Calculated properties

With GLLB-SC, we obtain for MgZnSSe in Pmm2, #25 (+2% uniaxial strain along [001], other dimensions held) a calculated bandgap energy of 3.49 eV.
Calculations on Ba2SrWO6 in R-3, #148 (+1% uniaxial strain along [0001], other dimensions held) with hybrid DFT (HSE06) yield a calculated bandgap energy of 4.44 eV.
With HSE06@PBE, we obtain for W4S3Se5 in P3m1, #156 (+1.5% biaxial strain in the (0001) plane) a calculated bandgap energy of 1.11 eV.
Calculations on ScB3N4 in Imm2, #44 with rev-vdW-DF2 yield a calculated bandgap energy of 0.00 eV.
Calculations on Ca2P in R-3m, #166 (-1% biaxial strain in the (0001) plane) with DFT (LDA) yield a calculated bandgap energy of 0.00 eV.
With optB88-vdW, we obtain for YIn2AlN4 in I4/mmm, #139 (at 4 GPa) a calculated bandgap energy of 0.26 eV.
Calculations on LaSbAl2O6 in R32, #155 (on the lattice of LaSbFe2O6) with SCAN yield a calculated bandgap energy of 1.91 eV.
With DFT (LDA), we obtain for In2GaAlAs4 in Pmm2, #25 (+3.6% shear strain between [100] and [001]) a calculated bandgap energy of 0.24 eV.